Calculations on trigonal hafnium osmium arsenide (HfOsAs) in P31m with r²SCAN+rVV10 yield a net spin moment of 0.00 μ_B/atom. Calculations on rhombohedral strontium gold telluride (Sr2AuTe) in R-3m with r²SCAN+rVV10 yield a net spin moment of 0.00 μ_B/atom. With DFT (r2SCAN), we obtain for cubic platinum bismuth sulfide (Pt3Bi2S2) in I2_13 a net spin moment of 0.00 μ_B/atom. Calculations on orthorhombic TlAlGeO4 in Pna2_1 with hybrid DFT (HSE06) yield a net spin moment of 0.00 μ_B/atom.